First-principles data

[B3LYP-D4/C-PCM] the first transition state in the aqueous cleavage of the Si-O bond of Si(OSiH3)2(CH3)-OSiH3 (a cluster model of a low-k organosilicate) by HF, 3 further explicit waters, etchant at 1 mol/L, associative path; at this point: Si-F forms and 2 H transfers: Si–O distance to the leaving group = 1.698 angstrom, modulus of the imaginary frequency ωi = 469 cm-1, length of the partially formed Si-F bond = 1.872 angstrom, ∠(incoming group···central atom–leaving group) = 86 deg
[B3LYP-D4/C-PCM] fourth intermediate in the aqueous cleavage of the Si-O bond of SiF3-OGe(OH)3 (a cluster model of SiGe's oxide) by water (helped by H3PO4), 3 further explicit waters, etchant at 1 mol/L, associative path; at this point: adduct: Si–O distance to the leaving group = 1.662 angstrom
[B3LYP-D4/C-PCM] third transition state in the aqueous cleavage of the Si-O bond of Si(OH)3-OSiH3 (a cluster model of SiO2) by H3PO4 with H3O⁺, 3 further explicit waters, etchant at 1 mol/L, its parts already together, associative path; at this point: Si-O breaks and H transfer: Si–O distance to the leaving group = 2.110 angstrom, modulus of the imaginary frequency ωi = 241 cm-1
[B3LYP-D4/C-PCM] second transition state for Si–O bond cleavage in the SiO2 cluster model Si(OSiH3)2F-OSiH3 by HF and H3O⁺ in aqueous solution, 3 further explicit waters, etchant at 1 mol/L, its parts already together, associative path; at this point: H transfer: Si–O distance to the leaving group = 1.815 angstrom, modulus of the imaginary frequency ωi = 263 cm-1
[B3LYP-D4/C-PCM] the third transition state in the aqueous cleavage of the Si-O bond of Si(OH)2-O in the ring Si(OH)2O(SiH2O)2 (a cluster model of strained SiO2) by water, 3 further explicit waters, in pure water, associative path; at this point: Si-O breaks and H transfer: Si–O distance to the leaving group = 1.949 angstrom, modulus of the imaginary frequency ωi = 571 cm-1
[B3LYP-D4/C-PCM] intermediate in the aqueous cleavage of the Si-O bond of SiH-O at a corner of the cage Si4O6, whose other corners bear H (a cluster model of hydrogen silsesquioxane) by acid hydrolysis with H3O⁺, 3 further explicit waters, etchant at 1 mol/L, associative path; at this point: adduct: Si–O distance to the leaving group = 1.797 angstrom
[B3LYP-D4/C-PCM] first transition state in the aqueous cleavage of the Si-O bond of SiF3-OGe(OH)3 (a cluster model of SiGe's oxide) by water (helped by H3PO4), 3 further explicit waters, etchant at 1 mol/L, associative path; at this point: Si-O forms: Si–O distance to the leaving group = 1.606 angstrom, modulus of the imaginary frequency ωi = 122 cm-1, length of the partially formed Si-O bond = 2.286 angstrom, ∠(incoming group···central atom–leaving group) = 85 deg
[B3LYP-D4/C-PCM] second TS in the Si-O bond-breaking reaction of the SiO2 model cluster Si(OH)2F-OSiH3 with OH⁻(aq), 1 further explicit water, etchant at 1 mol/L, associative path; at this point: Si-O breaks: Si–O distance to the leaving group = 2.431 angstrom, modulus of the imaginary frequency ωi = 101 cm-1
[ωB97X-D3(BJ)] transition state (TS) of CH3CH2OH(g) + cyclo[OSiH2OSiH2](g) → CH3CH2OSiH2OSiH2OH(g), singlet path; second reactant: a molecular model of a siloxane ring of two Si; surface modeled: silica: r_Si–O (forming bond) = 1.83 angstrom, Mayer bond order between the bond-forming Si and O atoms = 0.70
[B3LYP-D4/C-PCM] the first intermediate in the aqueous cleavage of the Si-O bond of Si(OSiH3)2(OH)-OSiH3 (a cluster model of SiO2) by HF2⁻ with NH4⁺, 3 further explicit waters, etchant at 1 mol/L, its parts already together, associative path; at this point: adduct: Si–O distance to the leaving group = 1.764 angstrom, new-bond length d(Si–F) = 1.746 angstrom, angle between the newly bound group and the leaving group at the reaction center = 179 deg
[B3LYP-D4/C-PCM] the second intermediate in the aqueous cleavage of the Si-O bond of Si(OSi(OH)3)2(OH)-OSi(OH)3 (a cluster model of SiO2) by acid hydrolysis with H3O⁺, 3 further explicit waters, etchant at 1 mol/L, associative path; at this point: adduct: Si–O distance to the leaving group = 1.989 angstrom
[ωB97X-D3(BJ)] Si(OCH3)3(CH2CH2CH3)···SiH(OSiH3)3 reactant complex on the gas-phase pathway to SiH(OCH3)2(CH2CH2CH3) + Si(OCH3)(OSiH3)3, singlet; second reactant: a molecular model of a hydride; surface modeled: silica: scissile Si–O bond distance = 1.65 angstrom, bond order (Mayer) of the Si–O bond broken on going from reactants to products = 1.09, scissile Si–H bond distance = 1.47 angstrom, bond order (Mayer) of the Si–H bond broken on going from reactants to products = 0.98, silicon–hydrogen distance for the bond that the reaction forms = 4.10 angstrom, silicon-hydrogen bond order from Mayer analysis for the bond that the reaction forms = 0.00